Computed values

cubic Li3SbSe4 (space group P-43m) / a fit to the RPA's screening (on r2SCAN's bands) / range-separation parameter: 1.07 Å⁻¹